First-principles data

CaRhGe3 (space group I4mm) by PET-OMAD-S (machine-learned potential) → atomic volume 18.9 Å³/atom
CsLi2AsBr6 (space group R-3) by PBEsol → atomic volume 33.0 Å³/atom